Computed values

r²SCAN+rVV10 predicts that C3H5KN4O3S (P21/c) has a formation energy per atom of -0.49 eV atom⁻¹.
r²SCAN+rVV10 predicts that Na3NdEr2Te6 (C2/m) has a formation energy per atom of -1.56 eV atom⁻¹.
r2SCAN meta-GGA predicts that Y8Ru3Pt2 (Cmmm) has a formation energy per atom of -0.62 eV atom⁻¹.
r²SCAN+rVV10 gives C2H7N3O3 (Pna2_1) a formation energy per atom of -0.46 eV atom⁻¹.